- bare Cu(111) as against amorphous HfO₂ with 6.7 × 10¹⁴ OH/cm², initial uptake of tetrakis(tert-butoxo)hafnium after the inhibitor pyridine (100 Pa; a full layer wherever it stays), precursor pressure of 10 Pa: transition-state theory on optB88-vdW//r2SCAN+rVV10 (no better than guessing on published processes) (remark: r2SCAN+rVV10 missed its lab check on sticking probabilities; first steps on ideal surfaces, not a film's selectivity; one patch of a glass that a learned potential made; the limits are for a further step that takes 1 s or no time; this approach missed its lab check on selectivity; uptake on Cu(111) is rough) lower bound on log10 of the ratio of uptake rates, Cu(111) to HfO₂, at 250 °C -4.0, lower bound on log10 of the ratio of uptake rates, Cu(111) to HfO₂, at 350 °C -6.5, log10(uptake rate on Cu(111) / uptake rate on HfO₂) at 250 °C, upper limit -1.0, log10(uptake rate on Cu(111) / uptake rate on HfO₂) at 350 °C, upper limit -2.1